Calculated properties

Crystal; Symmetry; Case; Functional; Remark; Mean electron effective mass [m_e]
orthorhombic ordered Na2AuSb0.5As0.5; Amm2, No. 38; -0.75% biaxial strain in the (100) plane; PBE; doubtful; 0.13
hexagonal B2 N1 P1; P-6m2, No. 187; at 6 GPa; rSCAN; -; 0.11
tetragonal As1 Nb2 O10 Ta1; P-4, No. 81; on the lattice of TaNb2VO10; PBE; -; 0.54
monoclinic O10 Sb1 Ta3; Pm, No. 6; -; PBE; -; 0.63
trigonal Mg2 S1 Te2 Zn1; P3m1, No. 156; -; PBE; -; 0.16
monoclinic O4 Ru1; C2/c, No. 15; -0.75% biaxial strain in the (100) plane; rev-vdW-DF2; -; 2.42
tetragonal Al1 Ba2 O6 Ta1; P4/mmm, No. 123; -; PBE; -; 0.44
Cs4Au6S5; P31m; -; PBEsol+D3(BJ); doubtful: it relaxed to a cell whose proportions differ from the given one's by over 8%; 0.66
monoclinic ordered ThNBr0.5Cl0.5; P2_1/m, No. 11; -1.5% biaxial strain in the (001) plane; r²SCAN; -; 0.67
orthorhombic In2 N3 Y1; Immm, No. 71; -; PBEsol; -; 0.09
orthorhombic O4 Sn1 Te1; Cmmm, No. 65; -; LDA; -; 0.44
monoclinic Ca1 Cd1 Mg2 Te4; Cm, No. 8; -; SCAN; -; 0.21
monoclinic As4 Cl3 P3; Pc, No. 7; +1.5% biaxial strain in the (001) plane; PBE+D3(BJ); -; 0.53
tetragonal Al3 As2 P1; I-4m2, No. 119; -; PBE; doubtful; 0.33
TaSbO5; Pm; -; PBEsol+U; -; 0.47
Bi1 Sb1 Se1 Te2; -; nanosheet, +4.5% uniaxial strain in its plane, at right angles to a shortest lattice vector; r²SCAN; -; 0.11